monoclinic Ge$_{3}$Bi$_{10}$Se$_{2}$Te$_{21}$ [Cm], pair in the middle configuration
functional: GAM
remark: doubtful: it includes the strain energy of another functional's geometry
interaction energy of the pair (negative for attraction): -0.336 eV

monoclinic Ga$_{6}$Cu$_{5}$ScSi [Cm], small pair separation
functional: r2SCAN
remark: doubtful: the reference from which the result counts may be unsound
interaction energy of the pair (negative for attraction): 0.082 eV

monoclinic Cu$_{8}$Au$_{7}$V [C2/m], pair in the far arrangement
functional: HISS
remark: doubtful: it includes the strain energy of another functional's geometry
interaction energy of the pair (negative for attraction): 0.084 eV

tetragonal Hg$_{5}$GaMg$_{2}$Te$_{8}$ [I-42m], pair in the far arrangement
functional: HSE06
remark: doubtful: it includes the strain energy of another functional's geometry
interaction energy of the pair (negative for attraction): 0.396 eV